DFT results

HSE06 gives HfIr (space group P4/mmm) (remark: without LO-TO splitting) a top optical phonon of 136 cm⁻¹. r²SCAN+D3(BJ) gives zinc indium telluride (space group R3m) an energy of formation of -0.39 eV per atom.